Relaxed structures from a DFT study of these cases:
- an O vacancy with added H near the interface of amorphous ZrO2 on amorphous Al2O3
- an O vacancy near the interface of amorphous ZrO2 on amorphous Al2O3

They can include metastable forms and reference structures, such as a clean host or a free molecule. Learned potentials proposed many of the starting structures, and made any amorphous part.

A periodic cell (Al52O157Zr40, charge -1, net moment 1 μB), relaxed in HSE06:
249
Lattice="11 0 0 0 11 0 0 0 23.5601" pbc="T T T"
O 0.713 4.509 0.148
Al 3.278 7.137 0.089
Zr 0.023 6.557 0.169
Zr 4.64 2.231 0.416
Zr 1.105 9.47 0.391
O 9.614 3.083 0.518
O 3.736 5.413 0.549
O 7.123 7.267 0.471
O 2.293 0.151 0.569
Zr 8.131 1.777 0.787
Zr 4.486 9.976 1.048
O 10.097 8.28 1.054
Zr 8.041 8.922 1.058
O 1.664 7.56 1.252
O 4.38 7.756 1.428
O 8.6 10.933 1.367
O 7.415 5.002 1.594
O 0.872 1.961 1.669
O 6.313 9.814 1.745
Zr 5.339 5.768 1.895
O 4.333 1.051 1.976
O 4.995 3.648 1.992
O 10.232 5.854 2.099
Zr 0.013 3.825 2.17
O 0.742 9.828 2.371
O 6.937 1.598 2.497
O 3.305 9.848 2.68
Zr 2.085 0.592 2.754
O 1.597 4.328 3.124
Zr 10.64 8.074 3.063
O 8.497 8.956 3.104
Zr 2.993 7.914 3.261
Zr 8.28 5.352 3.405
O 3.936 6.112 3.374
O 6.654 6.713 3.359
Zr 7.424 10.809 3.449
Zr 5.202 2.357 3.572
O 9.493 3.617 3.561
O 1.254 7.12 3.9
O 9.101 0.746 4.135
O 3.314 1.564 4.105
O 6.955 3.918 4.193
O 0.992 0.739 4.447
O 9.4 6.963 4.369
O 6.072 9.576 4.444
Zr 2.716 4.948 4.636
O 4.446 3.868 4.707
Zr 7.475 7.971 4.852
O 6.558 1.392 4.999
Zr 8.374 2.497 4.992
O 10.886 8.966 4.967
O 3.493 8.405 5.128
Zr 10.402 10.847 5.508
O 8.466 9.718 5.619
O 1.854 3.381 5.676
O 7.551 5.987 5.657
Zr 2.344 1.387 5.959
Zr 5.878 4.737 5.982
O 1.65 5.921 6.136
Zr 10.952 7.156 6.063
Zr 4.808 9.481 6.151
O 4.159 0.447 6.32
O 10.005 1.918 6.261
O 10.258 5.174 6.279
O 4.195 5.894 6.417
O 6.54 8.342 6.633
O 7.759 3.502 6.655
O 1.267 10.872 6.745
O 4.957 3.307 7.224
Zr 0.777 4.135 7.229
O 1.154 8.101 7.428
Zr 8.554 5.265 7.504
Zr 5.729 1.452 7.592
Zr 2.94 6.908 7.643
O 9.451 7.295 7.616
Zr 7.825 9.748 7.558
O 9.916 10.472 7.565
O 7.771 0.852 7.695
O 1.592 2.31 7.926
O 6.492 5.353 7.936
O 3.811 8.737 7.935
O 5.844 10.361 7.907
Zr 9.573 1.62 8.263
O 10.05 3.728 8.401
Zr 0.753 9.886 8.447
O 1.546 5.489 8.519
O 4.09 1.065 8.928
Zr 5.18 4.352 9.068
O 6.233 2.527 9.261
O 4.056 6.108 9.412
O 8.354 9.223 9.444
O 10.975 0.705 9.523
O 8.657 5.586 9.533
Zr 4.362 10.055 9.555
O 3.306 3.656 9.72
O 2.231 10.505 9.689
Zr 2.308 1.807 9.785
Zr 9.506 7.45 9.906
O 0.088 8.719 10.024
O 8.978 2.195 10.121
O 5.741 8.551 10.272
Zr 2.213 5.33 10.435
O 2.302 7.431 10.397
O 5.926 0.054 10.62
O 0.915 3.716 10.634
Zr 9.636 4.068 10.627
Zr 5.641 1.973 11.121
O 5.663 4.147 11.091
O 10.659 6.06 11.102
Zr 4.306 7.393 11.248
Zr 7.271 9.609 11.166
O 3.665 9.374 11.421
Zr 10.216 0.846 11.467
O 3.735 1.668 11.475
O 8.489 7.861 11.573
Zr 1.605 8.965 11.604
O 1.335 1.425 11.727
O 8.28 0.304 11.932
O 8.289 4.454 12.119
O 10.233 2.731 12.243
Al 6.585 5.077 12.241
O 3.233 5.826 12.218
O 10.977 10.114 12.313
Al 0.932 3.176 12.357
Al 2.763 1.209 12.91
O 6.501 2.051 12.932
Al 10.808 6.265 12.874
Al 7.579 7.305 13.071
O 1.146 7.45 13.064
O 6.971 9.063 13.136
O 0.708 4.766 13.234
O 2.119 10.476 13.442
Al 8.131 1.303 13.507
O 2.217 2.858 13.569
O 9.157 6.301 13.701
O 4.265 0.627 13.82
Al 2.724 6.564 13.79
O 9.845 0.75 13.855
O 6.636 4.619 14.002
O 3.613 8.163 14.036
Al 8.417 4.54 14.085
Al 0.33 10.673 14.074
Al 5.654 1.495 14.398
O 8.66 2.812 14.432
Al 3.606 10.008 14.419
O 4.402 5.851 14.645
O 7.049 0.413 14.707
Al 1.526 4.056 14.849
Al 6.865 9.63 14.817
O 6.78 7.342 14.916
O 0.845 1.177 15.121
Al 10.223 2.112 15.091
Al 4.922 7.513 15.154
Al 5.43 4.599 15.265
O 1.97 5.802 15.26
O 5.18 9.476 15.415
O 10.811 9.629 15.403
O 5.247 2.802 15.537
O 10.835 3.811 15.506
O 8.237 9.156 15.83
O 8.427 5.2 15.962
O 3.071 10.773 15.951
Al 8.209 7.285 16.075
Al 2.193 1.312 16.229
O 2.397 3.166 16.178
O 9.979 7.067 16.399
O 9.607 1.206 16.489
Al 9.317 10.406 16.534
Al 10.233 5.17 16.606
Al 0.047 8.445 16.689
O 4.319 7.355 16.822
O 5.841 4.864 17.041
Al 2.247 6.227 16.992
Al 4.348 10.296 17.167
Al 5.493 2.413 17.311
O 1.619 7.901 17.34
O 5.277 0.74 17.43
O 7.237 2.839 17.531
Al 7.628 4.649 17.49
O 0.704 5.484 17.543
Al 8.489 1.638 17.741
O 7.353 7.138 17.665
O 10.348 9.695 17.814
O 8.013 10.958 17.808
O 2.461 1.521 17.94
Al 2.519 3.364 17.967
Al 5.611 7.61 17.971
O 9.57 4.357 18.109
O 3.175 5.161 18.074
O 5.545 9.335 18.177
O 2.975 10.052 18.392
O 4.39 3.152 18.577
Al 4.887 4.967 18.616
Al 2.124 8.642 18.875
Al 6.893 10.208 18.894
O 1.146 3.527 19.142
Al 0.125 5.03 19.219
O 7.593 5.098 19.233
O 9.113 2.037 19.309
O 5.294 6.573 19.336
Al 2.666 0.487 19.444
Al 7.997 6.934 19.441
Al 10.679 10.363 19.422
O 9.727 6.82 19.662
O 7.662 8.821 19.692
O 0.843 0.614 19.755
Al 8.79 3.817 19.758
O 0.662 8.962 19.831
O 1.112 6.215 20.173
O 3.026 7.908 20.171
O 6.675 0.399 20.264
Al 0.979 2.292 20.395
O 5.313 4.428 20.441
O 2.731 1.986 20.465
Al 3.951 3.206 20.578
Al 10.996 7.527 20.601
O 9.431 10.773 20.566
Al 8.235 1.261 20.694
O 10.225 4.208 20.74
O 3.726 10.617 20.755
O 7.788 3.018 21.014
Al 2.679 6.299 21.012
Al 5.697 6.071 21.162
O 7.246 6.941 21.153
Al 5.251 0.266 21.436
O 2.963 4.517 21.35
Al 7.234 8.674 21.4
Al 3.947 8.863 21.387
O 5.039 2.214 21.59
O 5.647 9.35 21.678
Al 6.354 3.454 21.831
O 4.307 6.943 21.928
O 0.441 2.408 22.105
O 0.039 8.037 22.302
Al 9.498 10.624 22.32
O 8.445 1.015 22.463
Al 10.328 3.848 22.56
O 6.372 5.063 22.577
O 8.376 9.291 22.587
O 1.939 6.344 22.664
O 9.4 5.49 22.951
Al 2.48 4.545 23.12
O 3.111 8.925 23.05
O 0.039 10.937 23.065
O 5.073 0.335 23.214
O 2.766 2.776 23.442
Al 1.261 1.544 23.501
O 6.568 2.692 23.482
Al 7.727 5.704 23.518

A periodic cell (Al52O157Zr40, charge -2), relaxed in HSE06:
249
Lattice="11 0 0 0 11 0 0 0 23.5601" pbc="T T T"
O 0.718 4.512 0.142
Al 3.286 7.137 0.071
Zr 0.03 6.556 0.166
Zr 4.636 2.239 0.421
Zr 1.103 9.468 0.388
O 9.612 3.089 0.515
O 3.737 5.408 0.53
O 7.141 7.269 0.477
O 2.289 0.153 0.565
Zr 8.127 1.785 0.797
O 10.1 8.277 1.046
Zr 4.48 9.981 1.036
Zr 8.049 8.928 1.054
O 1.683 7.556 1.226
O 8.607 10.938 1.348
O 4.384 7.75 1.412
O 7.405 4.989 1.607
O 0.866 1.962 1.668
O 6.312 9.82 1.728
Zr 5.32 5.763 1.902
O 4.335 1.05 1.971
O 4.981 3.644 1.997
O 10.255 5.863 2.088
Zr 0.002 3.834 2.176
O 0.74 9.802 2.366
O 6.929 1.594 2.494
O 3.295 9.844 2.65
Zr 2.064 0.581 2.756
O 1.58 4.323 3.13
Zr 10.612 8.039 3.066
O 8.478 8.942 3.096
Zr 2.961 7.901 3.217
Zr 8.226 5.317 3.445
O 3.906 6.097 3.358
O 6.617 6.692 3.359
Zr 7.387 10.792 3.448
Zr 5.181 2.35 3.581
O 9.467 3.598 3.557
O 1.234 7.09 3.869
O 9.074 0.702 4.139
O 3.286 1.557 4.094
O 6.918 3.881 4.21
O 0.97 0.701 4.449
O 9.361 6.928 4.361
O 6.05 9.548 4.428
O 4.411 3.855 4.715
Zr 2.692 4.957 4.657
Zr 7.445 7.952 4.857
O 6.534 1.348 4.979
Zr 8.353 2.459 4.993
O 10.859 8.929 4.957
O 3.453 8.411 5.063
Zr 10.366 10.805 5.52
O 7.509 5.939 5.65
O 8.439 9.659 5.631
O 1.835 3.359 5.657
Zr 2.314 1.359 5.962
Zr 5.809 4.725 6.025
O 1.61 5.918 6.145
Zr 10.896 7.124 6.071
Zr 4.76 9.433 6.13
O 4.131 0.406 6.27
O 9.983 1.87 6.256
O 10.232 5.138 6.267
O 4.147 5.883 6.418
O 6.481 8.291 6.614
O 7.762 3.438 6.663
O 1.235 10.841 6.753
O 4.929 3.247 7.243
Zr 0.766 4.089 7.229
O 1.076 8.066 7.44
Zr 8.53 5.205 7.489
Zr 5.677 1.369 7.573
O 9.384 7.256 7.582
Zr 7.77 9.69 7.585
O 9.871 10.431 7.563
O 7.724 0.796 7.679
Zr 2.859 6.87 7.718
O 1.605 2.272 7.908
O 3.726 8.716 7.885
O 5.787 10.306 7.894
O 6.463 5.266 7.953
Zr 9.515 1.593 8.263
O 10.05 3.69 8.384
O 1.619 5.351 8.504
Zr 0.697 9.863 8.452
O 3.991 0.918 8.869
Zr 5.173 4.24 9.127
O 6.17 2.352 9.28
O 8.279 9.177 9.444
O 10.921 0.684 9.512
O 8.632 5.53 9.502
O 4.119 6.028 9.452
Zr 4.291 9.921 9.542
Zr 2.361 1.803 9.778
O 3.297 3.608 9.752
O 2.168 10.363 9.788
Zr 9.42 7.421 9.884
O 5.726 8.425 9.97
O 10.953 8.761 10.022
O 8.95 2.217 10.103
O 2.064 7.371 10.086
Zr 2.275 5.418 10.473
O 0.899 3.829 10.647
Zr 9.664 4.081 10.622
O 5.775 10.857 10.71
O 5.698 3.958 11.114
O 10.568 6.096 11.116
Zr 5.773 1.809 11.195
Zr 4.835 7.327 11.328
Zr 7.194 9.483 11.262
O 3.628 9.034 11.408
Zr 10.16 0.849 11.463
O 3.82 1.613 11.452
O 8.364 7.726 11.508
Zr 1.547 8.88 11.462
O 1.374 1.478 11.673
O 8.177 0.438 11.906
O 8.308 4.442 12.13
O 10.255 2.729 12.224
Al 6.588 4.987 12.221
O 3.283 6.051 12.189
Al 0.949 3.2 12.323
O 0.012 10.136 12.269
Al 2.796 1.239 12.876
Al 10.775 6.277 12.871
O 6.505 2.104 13.037
O 1.136 7.465 13.001
Al 7.468 7.397 13.09
O 0.722 4.795 13.221
O 7.553 9.216 13.329
O 2.148 10.541 13.423
Al 8.128 1.325 13.543
O 2.245 2.897 13.537
O 9.15 6.31 13.718
O 4.292 0.669 13.838
O 9.855 0.759 13.836
Al 2.736 6.652 13.795
O 6.658 4.662 14.018
Al 0.358 10.69 14.037
Al 8.438 4.574 14.077
O 3.534 8.234 14.182
O 8.697 2.846 14.437
Al 3.605 10.058 14.425
Al 5.662 1.528 14.476
O 4.423 5.918 14.645
O 7.08 0.485 14.816
Al 1.54 4.093 14.821
O 6.777 7.391 14.933
Al 6.966 9.691 14.895
O 0.861 1.21 15.102
Al 10.249 2.137 15.075
O 1.982 5.841 15.244
Al 4.924 7.589 15.178
Al 5.446 4.658 15.272
O 5.235 9.529 15.404
O 10.829 9.666 15.393
O 10.858 3.842 15.502
O 5.246 2.861 15.576
O 8.441 5.234 15.982
O 8.25 9.174 15.995
O 3.098 10.818 15.961
Al 8.233 7.306 16.078
Al 2.207 1.351 16.214
O 2.406 3.203 16.164
O 10.008 7.091 16.395
O 9.641 1.25 16.494
Al 10.248 5.195 16.6
Al 9.354 10.451 16.568
Al 0.066 8.479 16.674
O 4.345 7.402 16.85
Al 2.254 6.256 16.979
O 5.851 4.907 17.058
Al 4.383 10.33 17.162
Al 5.516 2.459 17.332
O 1.633 7.928 17.335
O 5.301 0.782 17.44
Al 7.637 4.711 17.51
O 0.723 5.504 17.536
O 7.26 2.889 17.557
Al 8.529 1.7 17.747
O 7.376 7.123 17.679
O 10.403 9.734 17.82
O 8.064 0.023 17.853
O 2.469 1.556 17.93
Al 2.524 3.398 17.953
Al 5.645 7.64 17.984
O 9.594 4.395 18.122
O 3.185 5.193 18.063
O 5.586 9.372 18.172
O 3.005 10.078 18.387
O 4.394 3.187 18.586
Al 4.889 5.006 18.619
Al 2.148 8.668 18.866
Al 6.929 10.243 18.895
O 1.16 3.552 19.14
Al 0.14 5.055 19.212
O 9.15 2.077 19.325
O 7.617 5.125 19.262
O 5.309 6.603 19.347
Al 2.683 0.514 19.432
Al 10.704 10.387 19.434
Al 8.021 6.956 19.453
O 9.749 6.854 19.67
O 7.684 8.845 19.688
O 0.863 0.64 19.752
Al 8.81 3.848 19.772
O 0.694 8.99 19.843
O 1.133 6.24 20.157
O 3.047 7.927 20.162
O 6.695 0.421 20.271
Al 0.995 2.316 20.393
O 5.328 4.452 20.442
O 2.746 2.006 20.46
Al 3.969 3.224 20.564
Al 0.025 7.552 20.603
O 9.452 10.797 20.573
Al 8.256 1.287 20.695
O 10.247 4.24 20.749
O 3.739 10.638 20.748
O 7.805 3.042 21.022
Al 2.697 6.313 21.001
Al 5.718 6.089 21.165
O 7.258 6.968 21.155
O 2.972 4.527 21.335
Al 5.262 0.288 21.432
Al 7.245 8.699 21.394
Al 3.956 8.884 21.38
O 5.055 2.231 21.577
O 5.657 9.367 21.672
Al 6.365 3.469 21.834
O 4.317 6.953 21.925
O 0.443 2.415 22.1
O 0.059 8.055 22.305
Al 9.499 10.646 22.33
O 8.446 1.036 22.464
Al 10.333 3.855 22.562
O 6.389 5.078 22.577
O 1.944 6.346 22.645
O 8.386 9.306 22.581
O 9.401 5.495 22.957
O 3.119 8.933 23.038
Al 2.48 4.547 23.104
O 0.042 10.95 23.069
O 5.071 0.349 23.207
O 2.764 2.778 23.431
Al 1.256 1.545 23.501
O 6.565 2.703 23.484
Al 7.735 5.701 23.542

A periodic cell (Al52O158Zr40), relaxed in r2SCAN:
250
Lattice="11 0 0 0 11 0 0 0 23.5601" pbc="T T T"
O 0.678 4.501 0.131
Zr 10.977 6.543 0.135
Al 3.24 7.115 0.058
Zr 4.58 2.237 0.413
Zr 1.064 9.447 0.379
O 9.576 3.079 0.514
O 3.678 5.385 0.525
O 7.077 7.252 0.479
O 2.266 0.128 0.566
Zr 8.089 1.787 0.844
O 10.073 8.271 1.04
Zr 8.014 8.909 1.07
Zr 4.447 9.964 1.052
O 1.637 7.518 1.252
O 4.339 7.724 1.413
O 8.57 10.926 1.398
O 0.842 1.937 1.65
O 7.37 4.958 1.588
O 6.278 9.798 1.762
Zr 5.29 5.766 1.879
O 4.274 1.051 1.982
O 4.926 3.644 2.029
O 10.207 5.848 2.087
Zr 0.012 3.807 2.16
O 0.73 9.774 2.397
O 6.894 1.564 2.594
O 3.292 9.816 2.707
Zr 2.045 0.56 2.753
O 1.596 4.276 3.146
Zr 10.606 7.986 3.057
O 8.471 8.916 3.116
Zr 2.919 7.855 3.223
O 6.602 6.687 3.349
Zr 8.22 5.28 3.409
O 3.902 6.064 3.392
O 9.446 3.555 3.51
Zr 7.389 10.733 3.493
Zr 5.152 2.356 3.575
O 1.204 6.997 3.909
O 9.057 0.742 4.129
O 3.303 1.487 4.15
O 6.885 3.834 4.225
O 9.322 6.893 4.346
O 0.915 0.771 4.423
O 5.964 9.49 4.411
Zr 2.65 4.953 4.71
O 4.367 3.778 4.839
Zr 7.433 7.878 4.858
Zr 8.39 2.49 5.002
O 10.816 8.895 4.98
O 6.482 1.317 5.15
O 3.333 8.313 5.142
Zr 10.355 10.789 5.457
O 7.48 5.857 5.622
O 8.306 9.76 5.58
O 1.742 3.384 5.707
Zr 2.275 1.401 5.951
Zr 5.803 4.696 6.077
O 10.108 4.982 6.057
Zr 10.787 7.038 6.065
Zr 4.741 9.348 6.061
O 1.538 5.917 6.246
O 9.98 1.855 6.293
O 4.086 0.385 6.415
O 4.102 5.832 6.449
O 6.403 8.164 6.589
O 7.681 3.31 6.739
O 1.27 10.796 6.675
Zr 5.816 1.317 7.213
Zr 0.653 4.166 7.283
O 9.059 7.459 7.293
O 5.053 3.19 7.458
Zr 8.556 5.24 7.455
O 9.884 10.427 7.49
Zr 7.832 9.501 7.58
Zr 2.813 6.829 7.743
O 0.809 7.983 7.7
O 5.826 10.222 7.753
O 7.67 0.729 7.95
O 1.754 2.263 7.983
O 6.488 5.282 8.007
O 3.729 8.683 7.956
Zr 9.476 1.514 8.269
O 9.957 3.64 8.395
Zr 0.739 9.972 8.421
O 1.786 5.242 8.617
O 4.655 1.173 9.1
Zr 5.233 4.276 9.237
O 4.177 6.062 9.269
Zr 4.342 10.12 9.329
Zr 9.947 7.38 9.444
O 8.592 9.056 9.381
O 10.84 0.574 9.548
O 2.359 10.722 9.506
O 8.564 5.692 9.556
Zr 2.447 1.897 9.841
O 0.264 8.83 10.134
O 8.995 2.176 10.174
O 3.453 3.668 10.194
O 2.348 7.322 10.224
O 6.342 3.041 10.403
O 6.112 10.34 10.425
O 0.938 3.508 10.487
Zr 9.77 4.035 10.501
Zr 2.096 5.311 10.631
O 6.437 7.687 10.609
O 10.949 5.925 10.926
Zr 4.506 7.15 10.93
Al 7.561 6.235 10.975
Zr 5.903 1.213 11.107
O 3.815 9.101 11.135
O 5.923 5.356 11.155
O 8.819 7.477 11.414
Zr 7.648 9.214 11.381
Zr 10.146 0.876 11.503
O 3.931 1.21 11.473
Zr 1.666 8.977 11.571
O 1.415 1.373 11.683
O 8.239 4.62 11.812
O 8.098 0.361 11.885
Al 6.604 3.942 12.107
O 3.476 5.978 12.188
O 10.295 2.809 12.263
Al 1.038 3.077 12.289
O 10.942 10.115 12.312
O 6.529 2.237 12.791
Al 0.065 6.2 12.762
Al 2.856 1.131 12.901
O 1.175 4.789 12.882
O 1.341 7.458 12.86
O 6.826 9.179 13.114
O 2.145 10.416 13.345
Al 7.985 1.302 13.545
O 2.311 2.768 13.53
O 9.502 5.653 13.507
O 9.76 0.756 13.795
O 6.641 4.673 13.814
Al 2.895 6.572 13.785
O 4.24 0.615 13.964
Al 0.288 10.657 14.051
Al 8.337 4.509 14.234
O 3.56 8.208 14.158
O 8.581 2.798 14.424
O 10.44 6.289 14.509
Al 3.524 9.99 14.478
O 6.976 0.395 14.702
O 4.472 5.957 14.675
Al 1.642 4.027 14.784
Al 6.801 9.514 14.822
O 0.812 1.163 15.03
Al 5.46 1.237 15.033
Al 10.215 2.142 15.001
Al 5.523 4.699 15.188
O 2.066 5.78 15.19
O 6.622 7.576 15.241
O 10.897 3.805 15.305
Al 4.858 7.61 15.296
O 10.784 9.646 15.398
O 5.298 2.96 15.465
O 5.085 9.587 15.511
O 8.384 5.252 15.9
O 8.216 9.299 15.874
O 2.882 10.699 15.979
O 2.411 3.12 16.139
Al 2.108 1.288 16.224
Al 8.094 7.524 16.247
Al 10.267 5.364 16.333
O 9.615 1.297 16.459
Al 9.306 10.514 16.531
O 9.8 7.222 16.693
Al 10.986 8.52 16.748
O 5.162 0.926 16.848
Al 2.289 6.294 16.944
O 4.189 7.436 16.946
O 5.867 4.883 17.044
Al 4.292 10.344 17.124
Al 5.502 2.632 17.244
O 1.577 7.957 17.328
O 0.703 5.542 17.375
O 7.253 2.887 17.522
Al 7.704 4.697 17.501
Al 8.53 1.728 17.747
O 7.986 0.069 17.827
O 7.264 7.227 17.799
O 10.337 9.838 17.822
O 2.448 1.521 17.93
Al 2.514 3.369 17.924
O 9.561 4.432 18.017
O 3.173 5.158 18.02
Al 5.533 7.731 18.063
O 5.557 9.503 18.196
O 3.003 10.105 18.428
O 4.396 3.153 18.562
Al 4.878 5.016 18.609
Al 2.114 8.688 18.855
O 1.11 3.574 19.037
Al 6.979 10.233 18.96
Al 0.106 5.096 19.057
O 7.601 5.127 19.249
O 9.117 2.105 19.333
O 5.218 6.618 19.375
Al 2.609 0.535 19.479
Al 7.99 6.954 19.488
Al 10.657 10.428 19.451
O 9.715 6.825 19.69
O 0.8 0.689 19.767
Al 8.809 3.877 19.777
O 7.696 8.857 19.762
O 0.644 9.014 19.817
O 1.121 6.259 20.054
O 3.005 7.961 20.169
O 6.654 0.467 20.26
O 2.678 2.065 20.441
Al 0.908 2.402 20.364
O 5.313 4.442 20.423
Al 3.942 3.232 20.563
Al 0.004 7.553 20.574
O 9.395 10.831 20.586
Al 8.225 1.323 20.724
O 10.283 4.212 20.711
O 3.677 10.676 20.799
Al 2.651 6.323 20.966
O 7.818 3.087 21.072
Al 5.648 6.083 21.18
O 7.202 6.946 21.174
O 2.942 4.543 21.311
Al 5.231 0.299 21.446
Al 7.201 8.674 21.448
Al 3.903 8.906 21.396
O 5.02 2.233 21.586
O 5.616 9.377 21.667
Al 6.338 3.466 21.854
O 4.266 6.96 21.939
O 0.389 2.402 22.095
O 0.027 8.061 22.282
Al 9.453 10.652 22.342
O 8.379 1.028 22.499
Al 10.285 3.833 22.546
O 6.3 5.072 22.603
O 1.888 6.343 22.615
O 8.357 9.298 22.607
O 9.346 5.475 22.924
Al 2.431 4.536 23.077
O 3.067 8.918 23.052
O 0.001 10.951 23.078
O 5.059 0.345 23.228
O 2.712 2.762 23.399
Al 1.215 1.515 23.474
O 6.524 2.706 23.517
Al 7.683 5.688 23.522
